Simulation summary

Within HSE06-D3(BJ)//r²SCAN+rVV10, the etch step (*N)Si(OH)3 + H2O(g) → *NH + Si(OH)4(g) (H2O breaking the last Si-N back bond; once the site has reacted with 2 H2O) on amorphous Si3N4 with 4.3 NH2 and 4.3 NH per nm² (at the Si that starts bonded to O at 1.63, O at 1.64, O at 1.64 and N at 1.71 Å, whose 1.71 Å bond breaks, 1.16 nm² cell) (remark: its edge-sharing tetrahedra may be unusually reactive; one patch of a glass that a learned potential made; one site of one small amorphous model; the surface is metastable, as it has a lower form) is found to have a theoretical E_g (thin slab with surface states, after the step, any gaseous product desorbed) of 4.42 eV, a highest occupied energy level of the slab relative to vacuum after the reaction step and removal of any gaseous product of -5.30 eV and a bottom of the slab's unoccupied states relative to vacuum at the end of the step, with any evolved gas removed of -0.88 eV.
Within HSE06-D3(BJ)//r²SCAN+rVV10, the etch step (*Ge)GeF3 + HCl(g) → *GeH + GeClF3(g) (HCl breaking the last Ge-Ge back bond; once the site has reacted with 2 F2) on Ge(100)-(2×1), with one F on each dimer atom (1.28 nm² cell) (remark: its k-points omit Γ, so the gap may be too wide) is found to have a theoretical pre-reaction bandgap of the thin slab with surface states of 1.82 eV, an E_HOMO (slab, before reaction, vs. vacuum) of -7.82 eV and a lowest unoccupied orbital energy of the initial slab on the absolute vacuum scale of -5.99 eV.
The etch step *AlF + HF(g) → *AlF-F + H (on 1 N) (HF splitting its H-F bond) on AlN(0001), with three F for every four top Al atoms (at a site with one Al that starts bonded to F at 1.67, N at 1.91, N at 1.93 and N at 1.93 Å, 1.00 nm² cell) was studied in HSE06-D3(BJ)//r²SCAN+rVV10 (remark: one edge is a state of the slab's back; the polar slab has an unscreened field; the saddle covers only a later part of the step), where its theoretical electronic band gap of the thin slab in the transition structure, with surface states included equals 3.90 eV.
Within HSE06-D3(BJ)//r²SCAN+rVV10, the reaction O-SiF3* + H2O → O-SiF2(OH)* + HF (co-reactant's ligand exchange; following O-H* + SiF4 → O-SiF3* + HF; the grafted Si is bonded to one O of the surface) on α-cristobalite SiO2(101) with 4.9 single silanols per nm² (1.63 nm² cell) is found to have a theoretical pre-reaction bandgap of the thin slab with surface states included of 7.75 eV, a pre-reaction HOMO level of the slab relative to E_vac of -9.20 eV, a position of the initial slab's lowest empty electronic state relative to E_vac of -1.45 eV, a theoretical thin-slab band gap with surface states for the activated complex of 7.83 eV, a theoretical post-reaction bandgap of the thin slab with surface states included and any volatile product desorbed of 7.61 eV and a highest occupied level of the slab relative to the vacuum level after the reaction and removal of any gaseous product of -9.14 eV.